DFT results

DFT-HSE06 predicts that a monovacancy in HfO2 (polar phase, CN = 4 site, Δμ(O) = −1.5 eV) has a relaxation energy of the first electron of 1.36 eV, a correlation energy U of 0.224 eV and a binding energy of 0.000 eV.